SiFN(CH3)2 adsorbed at the Si-terminated (011) face of MnP-structured RhSi, with axes b < a < c; RPBE//rev-vdW-DF2 (remark: the same calculation in rev-vdW-DF2 missed its lab check); formation energy (against CH4(g), NH3(g), SiH4(g), HF(g) and H2(g)): -0.03 eV
H-covered Si(001)-2×1, reaction SiH3CH3(g) + H* → SiH2CH3* + H2(g) (exchange with a surface group; the two bonds swap partners) at a surface Ge atom next to Ge, 2.36 nm² cell; r2SCAN+rVV10 (remark: not checked against measurements); activation barrier (from the adsorbed state): 2.04 eV; transition-state energy (relative to the separated reactants): 1.80 eV; reverse barrier (from the adsorbed products): 2.15 eV; overall barrier (largest rise from any state to a later one, desorption included): 2.04 eV
parallel bilayer of GaSe-type AlS on H-MoTe2 midway between AbA BccB and AbA CaaC stacking, sites lettered from the bottom, anions in capitals, strained to a common lattice; rev-vdW-DF2 (remark: not checked against measurements); electrostatic potential step (vacuum above minus below): 50.8 mV
amorphous Si3N4 with 4.3 NH2 and 4.3 NH per nm², tricarbonyl(trimethylenemethane)ruthenium adsorbed on a full inhibitor layer of benzotriazole (bound by benzotriazole + NH2* → C6H4N3* + NH3; 3.4 per nm²), 1.16 nm² cell, gas at 10 Pa; transition-state theory on optB88-vdW//r2SCAN+rVV10 (remark: not checked against measurements; one patch of a glass that a learned potential made; the slab has a lower form; with estimated vibrations); log10 of the equilibrium fractional coverage by the intact molecule, ignoring reactions (250 °C): -6.9
solid In(C5H10NOS)(Et)2 (C5H10NOS has SMILES CCN(CC)C(=O)[S-]), molecules joined by long bonds, space group P21/c, 4 formula units per primitive cell; PBE0-D4//rev-vdW-DF2 (remark: the same calculation in rev-vdW-DF2 missed its lab check on differences between like compounds; melting and decomposition are ignored; this method overstates metal-organics' vapor pressures, on average over tenfold); log10 of the vapor pressure in Pa (25 °C): -0.6; log10 of the vapor pressure in Pa (50 °C): 0.9; log10 of the vapor pressure in Pa (100 °C): 3.4; log10 of the vapor pressure in Pa (150 °C): 5.2; sublimation temperature at a vapor pressure of 1 Torr: 346 K
Ti at the Σ13 (510) symmetric tilt grain boundary about [001] in fcc Cu, most stable site, one solute atom per 0.98 nm²; DFT-r2SCAN; shortest Ti-Cu distance from the solute: 2.65 Å; Bader charge of the Ti solute: 1.43 e; Hirshfeld magnetic moment of the Ti solute: 0.72 μB; Voronoi volume of the Ti solute: 15.2 Å³
wurtzite gallium nitride (P63mc, hexagonal), Si_Ga–V_Ga pair, charge 0, spin 1, about C1 symmetry, nucleus: Ga with 4 N at 1.91 to 1.99 Å, 5.15 Å from the atom with the most spin; DFT-HSE06 (remark: the ground state is unsure); quadrupole coupling eQVzz/h of ⁶⁹Ga: -14.7 MHz; field-gradient asymmetry η: 0.13; net spin on the atom (in its Voronoi cell): -0.006 electrons; net s spin on the atom (in its PAW sphere): -0.006 electrons; net p spin on the atom (in its PAW sphere): -0.011 electrons; net d spin on the atom (in its PAW sphere): 0.009 electrons
fluorinated α-Al2O3(0001), with 15.3 F per nm², reaction Al(CH3)* + F* + CH4(g) → Al(CH3)2* + HF(g) at a top Al atom (originally bonded to 3 O and 3 F), 1.37 nm² cell; RPBE//r2SCAN+rVV10 (remark: not checked against measurements); reaction energy of the ligand's uptake: 3.35 eV
a-SiO2, surface OH number density = 4.1 per nm², etch step (*O)2SiF2 + HF(g) → (*O)SiF3 + *OH (HF breaking the Si-O back bond, with a neighbouring group of the surface as the proton's relay), at a site where one Si atom starts bonded to F at 1.58, F at 1.58, O at 1.59, O at 1.61 Å, 1.45 nm² cell; transition-state theory on ωB97M-V//r2SCAN+rVV10 (remark: r2SCAN+rVV10 missed its lab check on barriers; one patch of a glass that a learned potential made; one site of one small amorphous model; the surface is metastable, as it has a lower form); log10 of the rate of crossing the barrier in s⁻¹ (from the gas at 1 Torr, per free site, 25 °C): -31.0; log10 of the rate of crossing the barrier in s⁻¹ (from the gas at 1 Torr, per free site, 250 °C): -16.7; log10 of the rate of crossing the barrier in s⁻¹ (from the gas at 1 Torr, per free site, 600 °C): -9.1; log10 of the rate constant of crossing the barrier in s⁻¹ (from the adsorbed state, 25 °C): -29.5; log10 of the rate constant of crossing the barrier in s⁻¹ (from the adsorbed state, 250 °C): -11.5; log10 of the rate constant of crossing the barrier in s⁻¹ (from the adsorbed state, 600 °C): -2.0
short-circuited Mo(110)/Hf0.5Zr0.5O2(001)/Mo(110) capacitor with a polar Pca2_1 film, 8 cation planes thick, ordered alloy, bcc Mo strained to fit the film, abrupt single-domain model, polarization counted from cubic fluorite, with Ti in place of all the outermost cations at its top interface, polarized toward the top interface, planes counted from the interface that the polarization points away from; r2SCAN+rVV10 (remark: not checked against measurements); density of states at the Fermi level in cation plane 7: 0.012 per eV per cation; density of states at the Fermi level in cation plane 8: 0.40 per eV per cation
hydrogenated amorphous silicon carbonitride (SiCN:H) with 39% H (modelled as Si36N22C28H54), reaction Si-CH3 + NH3 → Si-NH2 + CH4 of one molecule with one Si-CH3 bond, at one 1.87 Å bond picked as typical, with the attacked Si bonded to 2 N and 2 C, and the leaving C to 3 H and 1 Si at angles of 110°, 111° and 113° to the bond; r2SCAN on r2SCAN+rVV10 geometries (remark: barely checked against measurements; the glass is a bond-switching model; probably about 0.2 eV too low, to judge by coupled cluster on molecules); transition-state energy (relative to the free gas and the empty glass): 2.28 eV; activation barrier (from the molecule's lowest state beside the bond): 1.77 eV
unimolecular decomposition of the free GeF cation to F + Ge⁺; ωB97M-V//ωB97X-D3(BJ) (remark: not checked against measurements); dissociation energy at 0 K: 5.51 eV
gas-phase dissociative ionization e⁻ + phenol → OPh⁺ + H + 2 e⁻; r2SCAN-D4//ωB97X-D3(BJ); thermochemical threshold energy at 0 K: 12.26 eV
ZrSiO4 (I41/amd), interstitial Cu, in the lowest form on its migration path; DFT-r2SCAN (remark: not checked against measurements); lowest principal value of the elastic dipole (positive if it expands the crystal) (charge +1, Fermi level at the valence band top): 6.3 eV; middle principal value of the elastic dipole (positive if it expands the crystal) (charge +1, Fermi level at the valence band top): 11.3 eV; highest principal value of the elastic dipole (positive if it expands the crystal) (charge +1, Fermi level at the valence band top): 13.0 eV
cubic AlPd (P213, cubic), C_i center; DFT-r2SCAN (remark: not checked against measurements); formation energy relative to that of C's most stable site (extreme Pd-rich limit, where a native defect costs no energy): 0.00 eV; formation energy relative to that of C's most stable site (extreme Al-rich limit, where a native defect costs no energy): 0.00 eV; formation energy relative to that of C's most stable site (chemical potentials midway between their two extremes): 0.00 eV
rock-salt TiC (Fm-3m), Pt on Ti's site; DFT-PBEsol (remark: not checked against measurements); isotropic principal value of the elastic dipole (positive if it expands the crystal): 1.9 eV